Simulation summary

crystal  space group  system  theory  remark  result
tetragonal Nb2W  I4/mmm, #139  -  PBEsol  -  density of states within about 0.2 eV of the Fermi level 0.927 states/eV per atom; mean Fermi velocity 5.546 10⁵ m/s
tetragonal Ag3Cu2(101)  P4/nmm, #129  8.4 Å thick film  HSE12  -  density of states within about 0.2 eV of the Fermi level 0.237 states/eV per atom
Co2Pd3Ni  P3m1  (11-20) surface, 5.3 Å film  HSE06  -  density of states within about 0.2 eV of the Fermi level 0.247 states/eV per atom; spin polarisation near the Fermi level 7.12 %; largest spin moment on one atom 2.259 μB
tetragonal RhPt5Pd4(110)  P4/mmm, #123  7.8 Å thick film  PBEsol  -  density of states within about 0.2 eV of the Fermi level 1.802 states/eV per atom
Y3C2  R-3m  (11-20) surface, 3.6 Å film  vdW-DF3-opt2  -  density of states within about 0.2 eV of the Fermi level 0.639 states/eV per atom
tetragonal Zr4CuAs(101)  P4/mcc, #124  6.2 Å thick film  PBEsol  -  density of states within about 0.2 eV of the Fermi level 1.272 states/eV per atom
AlCu  P21/m  (010) surface, 6.0 Å film  vdW-DF-C09  -  density of states within about 0.2 eV of the Fermi level 0.429 states/eV per atom
rhombohedral Au2Cu3(0001)  R-3m, #166  3.6 Å thick film  HSE06  doubtful: the k-mesh, or the interpolation on it, may be too coarse  density of states within about 0.2 eV of the Fermi level 0.414 states/eV per atom
CuSn2  Pnma  (001) surface, 17.6 Å film  HSE06  -  density of states within about 0.2 eV of the Fermi level 0.334 states/eV per atom
trigonal YZr2N3(10-10)  P-3m1, #164  14.2 Å thick film  r²SCAN+SOC  -  density of states within about 0.2 eV of the Fermi level 0.340 states/eV per atom
hexagonal hafnium diboride  -  -  r²SCAN+SOC  -  density of states within about 0.2 eV of the Fermi level 0.099 states/eV per atom
γ-zirconium monohydride(101)  P4_2/mmc, #131  8.1 Å thick film  WC  -  density of states within about 0.2 eV of the Fermi level 0.886 states/eV per atom
Fe6Co  R-3m  (0001) surface, 5.7 Å film  HISS  doubtful: the cells may be in different spin or electronic states, so their differences needn't come from the stated change  density of states within about 0.2 eV of the Fermi level 0.258 states/eV per atom; spin polarisation near the Fermi level -18.85 %; largest spin moment on one atom 3.288 μB
orthorhombic Sc2MnRh3(100)  Cmmm, #65  6.5 Å thick film  HSE06  -  density of states within about 0.2 eV of the Fermi level 0.325 states/eV per atom; spin polarisation near the Fermi level -8.21 %; largest spin moment on one atom 4.532 μB
cubic dimanganese arsenide(110)  F-43m, #216  5.8 Å thick film  LDA  doubtful  density of states within about 0.2 eV of the Fermi level 0.876 states/eV per atom; spin polarisation near the Fermi level 21.41 %; largest spin moment on one atom 2.606 μB
hexagonal Ta2CN(11-20)  P-6m2, #187  7.4 Å thick film  PBEsol  -  density of states within about 0.2 eV of the Fermi level 0.620 states/eV per atom